Pb3NiY (space group I4/mmm, no. 139) by r²SCAN -> net spin moment 0.00 μ_B/atom